First-principles data

| Crystal | Case | Functional | Remark | ²⁷Al principal hyperfine constant A_ii (smallest in magnitude) [MHz] | Aluminum-27 A-tensor principal value ranked second by magnitude [MHz] | Largest-magnitude principal value of the ²⁷Al hyperfine tensor [MHz] |
|---|---|---|---|---|---|---|
| sapphire (Al₂O₃) | hafnium-germanium pair (Hf_Al–Ge_Al), charge -1, spin 1/2, about C3 symmetry, nucleus: Al with 6 O at 1.86 to 1.99 Å, 3.33 Å from the atom with the most spin | HSE06 | the isotropic part lacks core polarization | -2.06 | -5.00 | -5.00 |
| AlN | zinc-germanium pair (Zn_Al–Ge_Al), charge +1, spin 1/2, about C1 symmetry, nucleus: Al with 4 N at 1.87 to 1.90 Å, 1.9 Å from the atom with the most spin, the higher in isotropic coupling's size of 2 such | HSE06 | the isotropic part lacks core polarization | -22.2 | -24.8 | -25.5 |